| Formula | Space group | Theory | D_calc [g/cm3] | Decomposition energy (negative if stable) [meV atom⁻¹] | Cohesive energy [eV per atom] | Fermi-level density of states [per eV per atom] |
|---|---|---|---|---|---|---|
| monoclinic Ba₂GaPd₄Sn | P2₁/m | r2SCAN+rVV10 | 7.59 | 24 | 4.33 | 0.29 |